Calculated properties

| Formula | Symmetry | Method | Remark | Hole mass (harmonic mean over directions) [m_e] |
|---|---|---|---|---|
| Bi2Sb2S3Te2Se | Cm | PBE+D3(BJ) | doubtful | 0.418 |
| Sr2PbMgNb2O9 | P-3m1 | PW91 | doubtful | 1.453 |